Computed values

amorphous In-Ga-Zn oxide (In:Ga:Zn = 2:1:1), O atom (neighbours Zn at 1.91 Å (which has 4 O), Zn at 1.98 Å (4 O), In at 2.20 Å (5 O), In at 2.39 Å (6 O); 2.67 Å from the defect) at an O vacancy (charge +2; the missing O was bonded to 3 In and 1 Zn; nearest metals In at 2.2 Å, In at 2.6 Å, Zn at 2.7 Å, In at 2.7 Å and In at 3.3 Å), 1 eV broadening, energy scale calibrated to ZnO's measured peak / LAK with a full core hole on r2SCAN geometries (remark: not checked against measurements; a learned potential made the glass; includes a lasting rearrangement of the glass) / peak cross-section of the O K-edge absorption (1st of 4 peaks): 1.01 Mb / peak cross-section of the O K-edge absorption (2nd of 4 peaks): 0.61 Mb / peak cross-section of the O K-edge absorption (3rd of 4 peaks): 0.44 Mb / peak cross-section of the O K-edge absorption (4th of 4 peaks): 0.39 Mb
In-Ga-O in the amorphous phase (In:Ga at. ratio 2:1), O atom (neighbours Ga at 1.92 Å (which has 5 O), In at 2.12 Å (6 O), In at 2.17 Å (5 O)), defect-free, quenched sample 7, 1 eV broadening, energy scale calibrated to ZnO's measured peak / r2SCAN with half a core hole (remark: not checked against measurements; a learned potential made the glass) / peak cross-section of the O K-edge absorption (1st of 4 peaks): 1.08 Mb / peak cross-section of the O K-edge absorption (2nd of 4 peaks): 0.79 Mb / peak cross-section of the O K-edge absorption (3rd of 4 peaks): 1.08 Mb / peak cross-section of the O K-edge absorption (4th of 4 peaks): 0.47 Mb
In-Zn-O in the amorphous phase (In:Zn at. ratio 2:1), O atom (neighbours Zn at 1.98 Å (which has 4 O), Zn at 2.00 Å (4 O), Zn at 2.16 Å (4 O), In at 2.20 Å (5 O); 1.61 Å from the defect) at an O vacancy (charge +2; the missing O was bonded to 1 In and 3 Zn; nearest metals Zn at 1.8 Å, Zn at 2.0 Å, In at 2.7 Å, Zn at 2.7 Å and In at 3.3 Å), 1 eV broadening, energy scale calibrated to ZnO's measured peak / LAK with a full core hole on r2SCAN geometries (remark: not checked against measurements; a learned potential made the glass) / peak cross-section of the O K-edge absorption (1st of 2 peaks): 1.09 Mb / peak cross-section of the O K-edge absorption (2nd of 2 peaks): 0.77 Mb
In-Ga-O in the amorphous phase (In:Ga at. ratio 1:5), O atom (of a hydroxyl; neighbours Ga at 1.87 Å (which has 4 O), Ga at 1.99 Å (5 O); H at 0.969 Å; 0.97 Å from the defect) at interstitial H (charge +1; as a hydroxyl; nearest metals Ga at 2.4 Å, Ga at 2.5 Å, Ga at 2.6 Å, Ga at 3.0 Å and Ga at 3.4 Å), 1 eV broadening, energy scale calibrated to ZnO's measured peak / r2SCAN with a full core hole (remark: not checked against measurements; a learned potential made the glass) / peak cross-section of the O K-edge absorption (1st of 2 peaks): 1.78 Mb / peak cross-section of the O K-edge absorption (2nd of 2 peaks): 0.76 Mb
In-Ga-O in the amorphous phase (In:Ga at. ratio 1:2), O atom (neighbours Ga at 1.86 Å (which has 4 O), Ga at 1.87 Å (4 O), In at 2.10 Å (4 O)), defect-free, quenched sample 7, 1 eV broadening, energy scale calibrated to ZnO's measured peak / r2SCAN with half a core hole (remark: not checked against measurements; a learned potential made the glass) / peak cross-section of the O K-edge absorption (1st of 3 peaks): 1.14 Mb / peak cross-section of the O K-edge absorption (2nd of 3 peaks): 1.45 Mb / peak cross-section of the O K-edge absorption (3rd of 3 peaks): 0.71 Mb
amorphous multicomponent oxide with In, Ga and Zn cations in a mole ratio of 3:1:1, O atom (neighbours In at 2.12 Å (which has 4 O), In at 2.13 Å (4 O), In at 2.28 Å (6 O), In at 2.40 Å (6 O); 2.31 Å from the defect) at an O vacancy (charge +2; the missing O was bonded to 2 In and 2 Zn; nearest metals Zn at 2.1 Å, In at 2.2 Å, In at 2.4 Å, Zn at 3.1 Å and In at 3.8 Å), 1 eV broadening, energy scale calibrated to ZnO's measured peak / LAK with a full core hole on r2SCAN geometries (remark: not checked against measurements; a learned potential made the glass) / peak cross-section of the O K-edge absorption (1st of 2 peaks): 1.07 Mb / peak cross-section of the O K-edge absorption (2nd of 2 peaks): 0.68 Mb
Ga-Zn-O in the amorphous phase (Ga:Zn at. ratio 5:1), O atom (neighbours Ga at 1.89 Å (which has 5 O), Ga at 1.90 Å (5 O), Zn at 1.90 Å (5 O)), defect-free, quenched sample 2, 1 eV broadening, energy scale calibrated to ZnO's measured peak / r2SCAN with half a core hole (remark: not checked against measurements; a learned potential made the glass) / peak cross-section of the O K-edge absorption (1st of 2 peaks): 1.25 Mb / peak cross-section of the O K-edge absorption (2nd of 2 peaks): 1.05 Mb
amorphous Ga-Zn oxide (Ga:Zn = 1:1), O atom (of a hydroxyl; neighbours Zn at 1.91 Å (which has 4 O), Zn at 1.99 Å (4 O), Ga at 2.35 Å (5 O); H at 0.993 Å; 0.99 Å from the defect) at interstitial H (charge +1; as a hydroxyl; nearest metals Zn at 2.2 Å, Zn at 2.5 Å, Ga at 2.7 Å, Zn at 2.7 Å and Ga at 2.8 Å), 1 eV broadening, energy scale calibrated to ZnO's measured peak / r2SCAN with half a core hole (remark: not checked against measurements; a learned potential made the glass; includes a lasting rearrangement of the glass) / peak cross-section of the O K-edge absorption (the only peak): 1.81 Mb
In-Zn-O in the amorphous phase (In:Zn at. ratio 1:2), O atom (of a hydroxyl; neighbours Zn at 2.04 Å (which has 4 O), In at 2.17 Å (6 O), In at 2.24 Å (5 O); H at 0.979 Å; 0.98 Å from the defect) at interstitial H (charge +1; as a hydroxyl; nearest metals Zn at 2.5 Å, In at 2.5 Å, In at 2.7 Å, In at 2.7 Å and In at 2.8 Å), 1 eV broadening, energy scale calibrated to ZnO's measured peak / r2SCAN with a full core hole (remark: not checked against measurements; a learned potential made the glass) / peak cross-section of the O K-edge absorption (1st of 2 peaks): 1.16 Mb / peak cross-section of the O K-edge absorption (2nd of 2 peaks): 1.22 Mb
amorphous In-Ga-Zn oxide (In:Ga:Zn = 4:2:3), O atom (neighbours Zn at 2.01 Å (which has 5 O), In at 2.11 Å (5 O), In at 2.12 Å (5 O), Ga at 2.15 Å (5 O); 2.77 Å from the defect) at an O vacancy (charge +2; the missing O was bonded to 2 In and 1 Ga; nearest metals In at 2.3 Å, In at 2.3 Å, Ga at 2.4 Å, Zn at 2.6 Å and Zn at 3.4 Å), 1 eV broadening, energy scale calibrated to ZnO's measured peak / LAK with a full core hole on r2SCAN geometries (remark: not checked against measurements; a learned potential made the glass) / peak cross-section of the O K-edge absorption (1st of 4 peaks): 0.86 Mb / peak cross-section of the O K-edge absorption (2nd of 4 peaks): 0.96 Mb / peak cross-section of the O K-edge absorption (3rd of 4 peaks): 0.58 Mb / peak cross-section of the O K-edge absorption (4th of 4 peaks): 0.47 Mb
amorphous multicomponent oxide with In, Ga and Zn cations in a mole ratio of 2:1:3, O atom (of a hydroxyl; neighbours Ga at 1.98 Å (which has 4 O), Zn at 2.25 Å (5 O), In at 2.29 Å (6 O); H at 0.975 Å; 0.97 Å from the defect) at interstitial H (charge +1; as a hydroxyl; nearest metals Ga at 2.4 Å, Zn at 2.6 Å, Zn at 2.7 Å, In at 2.7 Å and Ga at 3.0 Å), 1 eV broadening, energy scale calibrated to ZnO's measured peak / r2SCAN with half a core hole (remark: not checked against measurements; a learned potential made the glass) / peak cross-section of the O K-edge absorption (1st of 2 peaks): 1.11 Mb / peak cross-section of the O K-edge absorption (2nd of 2 peaks): 1.63 Mb
amorphous In-Ga-Zn oxide (In:Ga:Zn = 10:1:1), O atom (neighbours Ga at 1.87 Å (which has 4 O), Zn at 2.07 Å (5 O), In at 2.18 Å (5 O), In at 2.18 Å (6 O)), defect-free, quenched sample 5, 1 eV broadening, energy scale calibrated to ZnO's measured peak / r2SCAN with a full core hole (remark: not checked against measurements; a learned potential made the glass) / peak cross-section of the O K-edge absorption (1st of 3 peaks): 1.16 Mb / peak cross-section of the O K-edge absorption (2nd of 3 peaks): 0.39 Mb / peak cross-section of the O K-edge absorption (3rd of 3 peaks): 0.41 Mb